DFT results

dissociative (e,2e) reaction of gas-phase CuCl(N2) leading to neutral Cu(N2) and the Cl⁺ ion; B2GP-PLYP-D3(BJ)//ωB97X-D3(BJ) (remark: not checked against measurements; a ligand is only loosely held, with no true bond); thermodynamic threshold energy at 0 K 17.69 eV
the reaction Al(CH2CHCH2)(C2H5)* → Al(CH2CHCH2)* + C2H5* on Al/Ni-terminated NiAl(110); optB88-vdW//rev-vdW-DF2 (remark: this method puts whole depositions too far uphill); reaction energy for separately adsorbed reactants and products 0.53 eV
amorphous In-Ga-Zn oxide (In:Ga:Zn = 5:1:3), O atom (bonded to 2 In and 1 Zn; 3.38 Å from the defect) at interstitial H (charge -1; as a hydroxyl; nearest metals In at 2.5 Å, In at 2.6 Å, In at 2.6 Å, In at 2.7 Å and Zn at 3.4 Å); LAK on r²SCAN geometries (remark: such values missed their lab check; a learned potential made the glass; it may ionize in a larger cell; metals trap two of the electrons, and in HSE06 such forms are almost never as stable as charge +1; includes a lasting rearrangement of the glass); C_Q (e²qQ/h) of ¹⁷O 5.68 MHz
Si(001)-(2×1):H surface, apart from the reacting sites, reaction F* + H* → HF(g) (recombinative desorption) at the two atoms of one dimer (Ge-F and Ge-H), cell cross-section 2.36 nm² parallel to the surface; RPBE//r²SCAN+rVV10 (remark: r2SCAN+rVV10 missed its lab check on barriers); Ea 1.68 eV; barrier for the back reaction of the adsorbed products 0.43 eV; ΔE‡_overall, largest rise from any state to a subsequent one, desorption step included 1.68 eV